Simulation summary

crystal & space group & system & method & remark & result \\
\hline
Hf3Te2 & I4/mmm, no. 139 & +1.5% (001) biaxial strain, out-of-plane dimension fixed & r2SCAN+D3(BJ) & - & density of states within about 0.2 eV of the Fermi energy 0.475 states/eV per atom; ⟨σ∥⟩ (tension positive) 3.341 GPa \\
MgZnI2 & P63/mmc, no. 194 & - & r²SCAN & - & mean atomic volume 43.2 Å³ per atom \\
LiHF2 & R-3m, no. 166 & - & SCAN+rVV10 & - & mean atomic volume 8.0 Å³ per atom \\
D019 Mn3Ge & - & -1.2% biaxial strain parallel to (11-20) & r²SCAN & without LO-TO splitting & highest phonon wavenumber at q = 0 (without LO–TO splitting) 282 cm-1 \\
TaIr & I41/amd, no. 141 & - & HSE06 & - & density of states within about 0.2 eV of the Fermi energy 0.384 states/eV per atom; avg. Fermi velocity vF 5.864 10⁵ m/s; Hill shear modulus 103.2 GPa; VRH Young's modulus 277.9 GPa; elastic stiffness constant C11 413.3 GPa; elastic stiffness constant C12 312.6 GPa \\
InGa3P4 & P3m1, no. 156 & - & HSE06 & - & mean atomic volume 21.7 Å³ per atom \\
Al5AsSb4 & R3m, no. 160 & - & PBEsol & - & speed of sound (shear waves, polycrystal) 2.699 km s⁻¹; Debye temperature derived from elastic moduli 295.0 K \\
SnGe5Se5Te & P3m1 & - & PET-OMat-S (machine-learned potential) & - & mean atomic volume 25.4 Å³ per atom \\